We ran MACE-MPA-0 (machine-learned potential) on monoclinic Mg<sub>5</sub>HfAu<sub>6</sub> intermetallic (C2/m) and found that its cell volume per atom is 18.4 Å^3/atom. We ran rev-vdW-DF2 on 1T-titanium diselenide (remark: doubtful: the average over energy may be far from the value at the Fermi level itself, and can even change the other way) and found that its density of states within about 0.4 eV of the Fermi energy is 0.352 states/eV per atom. We ran DFT (PBEsol) on the (0001) surface of MgCoO3 (R-3) (9.0 Å film) and found that its E<sub>vac</sub> − E<sub>VBM</sub> is 6.80 eV. When Cl at the O position (site 1 of 2) in monoclinic CrPO<sub>4</sub>F (C2/c) (substitution level 1/16) is calculated with LDA+U, the net spin magnetic moment per cell is 9 μB and the maximum local spin moment is 2.438 μB.